With RPBE energies in a Boltzmann average over cells with 0 to 3 CO, we obtain for Pt3Sn-covered Pt(111) subjected to −1% strain at T = 150 °C a degree of surface coverage by CO of 0.14 ML.